Computed values

At the transition-state theory on ωB97M-V//r²SCAN+rVV10 level, the reaction O-H* + HfCp(OMe)3 → O-Hf(C5H5)(OMe)2* + MeOH (HfCp(OMe)3 = (cyclopentadienyl)trimethoxohafnium) at a full inhibitor layer of bis(dimethylamino)dimethylsilane (bound by SiMe2(NMe2)2 + H* → SiC4H12N* + C2H7N; 2.1 per nm²), less one molecule per cell, on a-SiO₂ slab with 4.1 surface OH per nm² (in-plane cell area 1.45 nm², pressure of the gas 10 Pa) (remark: not checked against measurements; one patch of a glass that a learned potential made; the reference layer relaxed to a lower form; the slab has a lower form; with estimated vibrations) shows an activation energy for reaction out of the adsorbed state from the Arrhenius equation at 250 °C of 0.17 eV, a log10(k/s⁻¹) from the adsorbed state at 250 °C of 7.5, a base-10 logarithm of the reverse rate coefficient in s⁻¹ at 250 °C of 9.2 and a log10 of the reaction probability at 250 °C of -2.5.
At the transition-state theory on rev-vdW-DF2//r²SCAN+rVV10 level, the reaction MoO2Cl2 → MoO2Cl* + Cl* at a full inhibitor layer of ethanethiol (bound by EtSH → C2H5S* + ½ H2; 5.0 per nm²), less one molecule per cell, on pristine TiN(100) (in-plane cell area 1.78 nm², pressure of the gas 10 Pa) (remark: not checked against measurements; from a constrained structure, not a true saddle; its electronic state is in doubt; the inhibitors move aside, over an unknown barrier; with estimated vibrations) shows an activation energy for reaction out of the adsorbed state from the Arrhenius equation at 400 °C of 0.64 eV, a log10(k/s⁻¹) from the adsorbed state at 400 °C of 8.5 and a base-10 logarithm of the per-site forward rate in s⁻¹ at 400 °C, assuming no reverse reaction of 4.2.
According to transition-state theory on r²SCAN+rVV10, the reaction Ru(EtCp)2 → C14H17Ru* + H* (by C-H scission; Ru(EtCp)2 = bis(ethylcyclopentadienyl)ruthenium) at a full inhibitor layer of butylphosphonic acid (bound by BuPO3H2 → PC4H10O3* + ½ H2; 5.4 per nm²) on W(110) (clean surface) (in-plane cell area 1.48 nm², pressure of the gas 10 Pa) (remark: not checked against measurements; a structure isn't fully relaxed; from a constrained structure, not a true saddle; the inhibitors move aside, over an unknown barrier; with estimated vibrations) has an activation energy for reaction out of the adsorbed state from the Arrhenius equation at 250 °C of 5.81 eV, a log10 A (s⁻¹), reaction from the adsorbed state, 250 °C of 12.6, a log10(k/s⁻¹) from the adsorbed state at 250 °C of -43.4 and a log10 of the reaction probability at 250 °C of -57.0.
According to transition-state theory on HSE06-D3(BJ)//r²SCAN+rVV10, the reaction [C6H6N]* + WCl5 → Cl* + [C6H6N]WCl4 at a full inhibitor layer of aniline (bound by aniline + OH* → C6H6N* + H2O; 4.5 per nm²), less one molecule per cell, on a-Al₂O₃ slab with 7.2 surface OH per nm² (in-plane cell area 1.11 nm², pressure of the gas 10 Pa) (remark: not checked against measurements; its electronic state is in doubt; one patch of a glass that a learned potential made; the slab has a lower form; with estimated vibrations) has an activation energy for reaction out of the adsorbed state from the Arrhenius equation at 400 °C of 0.63 eV, a log10(k/s⁻¹) from the adsorbed state at 400 °C of 6.1 and a log10 of the reaction probability at 400 °C of -5.6.
According to transition-state theory on optB88-vdW//r²SCAN+rVV10, the reaction MoCl5 → MoCl4* + Cl* at a full inhibitor layer of pyridine (bound by pyridine → pyridine*; 2.5 per nm²), less one molecule per cell, on Ru(0001) (clean surface) (in-plane cell area 1.57 nm², pressure of the gas 10 Pa) (remark: not checked against measurements; with estimated vibrations) has an activation energy for reaction out of the adsorbed state from the Arrhenius equation at 400 °C of 0.17 eV, a log10(k/s⁻¹) from the adsorbed state at 400 °C of 12.0, a base-10 logarithm of the reverse rate coefficient in s⁻¹ at 400 °C of 9.7 and a base-10 logarithm of the per-site forward rate in s⁻¹ at 400 °C, assuming no reverse reaction of 4.1.
At the transition-state theory on r²SCAN+rVV10 level, the reaction [C6H6N]* + HfCpCl3 → Cl* + [C6H6N]Hf(C5H5)Cl2 (HfCpCl3 = trichloro(cyclopentadienyl)hafnium) at a full inhibitor layer of aniline (bound by aniline → C6H6N* + ½ H2; 5.4 per nm²) on bare Cu(111) (1.48 nm² cell, gas at 10 Pa) (remark: not checked against measurements; a surface atom is drawn up, over an unknown barrier; an inhibitor lifts off the surface, over an unknown barrier; from a constrained structure, not a true saddle; includes a rearrangement of the surface; the top may be a constrained point on the way into the layer; the true top may be higher; with estimated vibrations) shows an activation energy for reaction out of the adsorbed state from the Arrhenius equation at 250 °C of 2.03 eV, a log10 A (s⁻¹), reaction from the adsorbed state, 250 °C of 12.7, a log10(k/s⁻¹) from the adsorbed state at 250 °C of -6.8 and a log10 of the reaction probability at 250 °C of -21.2.
According to transition-state theory on ωB97M-V//r²SCAN+rVV10, the reaction N-H* + HfCp2Me2 → N-Hf(C5H5)2Me* + CH4 (HfCp2Me2 = bis(cyclopentadienyl)dimethylhafnium) on a-Si₃N₄ slab terminated by NH₂ (4.3 nm⁻²) and NH (4.3 nm⁻²) (in-plane cell area 1.16 nm², pressure of the gas 10 Pa) (remark: r2SCAN+rVV10 missed its lab check on sticking probabilities; its edge-sharing tetrahedra may be unusually reactive; one patch of a glass that a learned potential made; the slab has a lower form) has an activation energy for reaction out of the adsorbed state from the Arrhenius equation at 250 °C of 1.05 eV, a log10(k/s⁻¹) from the adsorbed state at 250 °C of 0.7, a base-10 logarithm of the reverse rate coefficient in s⁻¹ at 250 °C of -10.3 and a log10 of the reaction probability at 250 °C of -8.6.